Crystal & Space group & Case & Method & Remark & Theoretical band gap [eV] \\
\hline
cubic perovskite KMnCl$_{3}$ & - & at 4 GPa & DFT (r2SCAN) & - & 3.5 \\
monoclinic Ag2 Au3 Ca1 Mg1 & C2 & - & hybrid DFT (HSE06) & - & 0.0 \\
rhombohedral Cd1 Mg1 Se1 Te1 & R3m & -2% biaxial strain in the (10-10) plane & hybrid DFT (HSE06) & - & 1.8 \\
tetragonal Au1 Pb3 Pd12 & P4/mmm & - & DFT (PBEsol) & - & 0.0 \\
C12H24N2S2 & P-1 & - & DSH & - & 4.9 \\
cubic Bi1 Cs2 I6 In1 & Fm$\bar{3}$m & - & hybrid DFT (HSE06) & - & 0.7 \\
Na2FeRuO6 & R-3 & - & hybrid DFT (HSE06) & doubtful & 0.0 \\
monoclinic Ag1 Se2 Y1 & C2/m & - & DFT (r2SCAN) & - & 2.1 \\